First-principles data

crystal, system, functional, remark, segregation energy from the film's middle (negative if favorable) [eV per Sc]
polar o-phase (Pca21) HfO₂ (100) film with 6 layers of metal ions and vacuum on both sides, "polar axis c, 1×2 cell, bare, doped with 2 Sc for Hf and 1 O vacancy per 51 Å² cell, dopants in the second cation layer", r2SCAN+rVV10, this method missed its lab check; the doped film is only metastable with the dopants in the middle; includes a rearrangement of a face with the dopants in the middle, -0.154
6-cation-layer rutile (P42/mnm) TiO₂(110) slab in vacuum, "2×1 cell, bare, doped with 2 Sc for Ti and 1 O vacancy per 38 Å² cell, dopants in the second cation layer", r2SCAN on r2SCAN+rVV10 geometries, the same calculation in r2SCAN+rVV10 missed its lab check, -0.196